Calculated properties

compound; space group; system; method; remark; result
hafnium zirconate; Pc; defect pair of Mg at the Hf position and C at the O position (MgHf–CO), polar orthorhombic phase, Hf and Zr in alternate (001) planes, charge +1, spin 1/2, on the O site with 2 Hf and 1 Zr at a mean 2.11 Å, about C1 symmetry, nucleus: C with 2 O at 1.38 to 1.41 Å, 1 Mg at 2.23 Å and 1 Hf at 2.26 Å, part of the defect and with the most spin; r2SCAN on HSE06 geometries; "this charge is never the stable one; in a test radical the isotropic part was over 25% off the all-electron value"; "¹³C Fermi contact term a 124 MHz; b(¹³C) (where A∥ = a + 2b) 63.3 MHz"
the reaction SiH3Cl* → SiH2Cl* + H* on Co/Si-terminated CoSi(100) precovered with 1.9 (EtCp) per nm²; -; 1.56 nm² cell; harmonic transition-state theory on r2SCAN+rVV10//rev-vdW-DF2; "the same calculation in rev-vdW-DF2 missed its lab check on clean surfaces' barriers; it may split as it lands; the slab's lower magnetic state isn't used"; "log₁₀ of the forward rate constant kf (s⁻¹) at 200 °C 8.5; log₁₀ of the forward rate constant kf (s⁻¹) at 300 °C 9.4; log₁₀ of the forward rate constant kf (s⁻¹) at 400 °C 10.1"
SiH3Cl* → SiH3* + Cl* on Si-terminated IrSi(011) (b < a < c) with 5.1 F nm⁻² preadsorbed; -; 1.57 nm² cell; harmonic transition-state theory on RPBE//rev-vdW-DF2; "it may split as it lands; the reactant is unbound in this method, so this means little"; "log₁₀ of the forward rate constant kf (s⁻¹) at 200 °C -9.9; log₁₀ of the forward rate constant kf (s⁻¹) at 300 °C -6.0; log₁₀ of the forward rate constant kf (s⁻¹) at 400 °C -3.3"
a-Ta2O5 functionalized with OH at 4.7 groups/nm²; -; "Ta atom (in C8H19N2Ta; bonded to 2 N, and to 2 O of the surface) of the adsorbed product of the step O-H* + O-Ta(NtBu)(NEt2)2* → (O)2Ta(NtBu)(NEt2)* + HNEt2 (earlier: Ta(NtBu)(NEt2)3 binds at O-H and loses NEt2 as HNEt2), coverage 0.79 per nm²"; HSE06 ΔSCF on r2SCAN+rVV10 geometries; "its lab check passed, but had no case like this; one small patch, and a learned potential made the glass; the surface is metastable, as it has a lower form; the product may have lower forms; less sure for a transition metal in a compound"; Ta 4f7/2 BE shift from the substrate signal -2.31 eV
zinc-blende indium monophosphide; -; interstitial P (P_i), charge +1, Cs symmetry, local vibrational mode: the 2nd highest of 7 found about its light atoms; HSE06 at r2SCAN's lattice; -; harmonic wavenumber for a supercell of 64 lattice sites with single-k-point sampling 405 1/cm
TiN(111) slab capped by a complete layer of NH in place of the next N plane; -; C atom (bonded to 2 C and O) of intact adsorbed hexafluoroacetylacetone (enol), coverage 1.08 per nm²; PBEsol ΔSCF on r2SCAN+rVV10 geometries; "its lab check passed, but had no case like this; an idealized termination; a bond of the surface opens"; C 1s core-level binding energy (CLBE, Fermi-level reference, aligned to one measured peak) 286.23 eV
m-hafnium(IV) oxide; -; defect pair of an O vacancy and Y at the Hf position (VO–YHf), on the O site with 3 Hf neighbours at a mean 2.08 Å, net spin 0 μB at charge -1 and 1 μB at charge -2; r²SCAN; "the pair isn't bound at some charges; one charge would lose its carrier to a band"; "ΔQ (-1/-2) 1.93 amu^½ Å; ΔR_max between charge states -1 and -2 0.11 angstrom"
a bilayer of α-In2Se3-type In2Te3 (fourfold side down) midway between AbBcA BaAcB and AbBcA CbBaC stacking; -; sites lettered from the bottom, anions in capitals; r2SCAN+rVV10; "not checked against measurements; rough, as the gap is nearly or fully closed; a layer's own planes slip at some shifts, so it may keep its form only by symmetry"; "E − E(AbBcA BaAcB) 24.26 meV per unit cell; vertical distance between the nearest atomic planes of adjacent layers 3.478 angstrom; electrostatic potential difference (vacuum above minus vacuum below) -1851.1 mV"